Computed values

Titanium-site hafnium in orthorhombic K₂O₃Ti in Cmcm (1/6 substitution) was studied in r2SCAN (remark: doubtful: two programs disagree under PBEsol), where its substitution energy equals -0.2 eV.
Within HISS, the orthorhombic Ge₂Ni₂Pd₄Si(010) surface in Amm2 (film thickness 21.7 Å) (remark: doubtful: it includes the strain energy of another functional's geometry) is found to have a surface energy of 1.7 J/m².
A (110) surface slab of Pd₂SnTb (thickness: approx. 10 Å) was studied in PBEsol, where its work function equals 3.3 eV.
A 2D sheet of triclinic In₂S₂SeSi in P-1 (1 layer thick) was studied in r2SCAN-L, where its ionization potential equals 5.1 eV.
In substituting for Hg in K2HgSnSe4 in I-42m (1 in 4) was studied in HSE06 (remark: doubtful: a missing or small moment may come from starting with too little spin, or none), where its theoretical gap between filled and empty levels equals 0.000 eV.
tetragonal GaIr₂Mn₃Pt₁₀ in P4mm (middle dopant pair) was studied in r2SCAN, where its density of states within about 0.4 eV of the Fermi level equals 0.717 states/eV per atom, its spin polarisation near the Fermi level equals 24.45 %, its net spin moment of the cell equals 12.55 μB, its largest spin moment on one atom equals 4.131 μB and its interaction energy of the pair (negative for attraction) equals 0.160 eV.
rhombohedral Na₂O₆TeTi in R-3 was studied in HSE06, where its theoretical band gap equals 3.7 eV.
A neutral nickel vacancy in orthorhombic Ni₂W in Immm (Ni-rich limit, 27-atom supercell) was studied in HSE06 (remark: doubtful: it includes the strain energy of another functional's geometry), where its formation energy equals 2.4 eV.